Simulation summary

| compound | symmetry | method | atomic volume [Å³/atom] |
|---|---|---|---|
| NaLiCeBr6 | P-31c | r2SCAN+rVV10 | 30.0 |